Simulation summary

AM05 predicts that tetragonal KO2 [I4/mmm] has a spin moment of O of 0.32 μB. optB86b-vdW predicts that tetragonal CsO2 [I4/mmm] has a spin moment of O of 0.33 μB.